First-principles data

Calculations on an m-ZrO2 (010) slab in vacuum (P21/c, 6 cation layers) (with 1 HF taken up on each face per 27 Å² cell) with r2SCAN+rVV10 (remark: not checked against measurements) yield a tensile surface stress along the 5.13 Å in-plane lattice vector (compression negative) of 0.88 N/m, a surface stress component perpendicular to the 5.13 Å axis (positive in tension) of 1.68 N/m and a magnitude of the surface shear stress along the 5.13 Å cell edge of 1.40 N/m.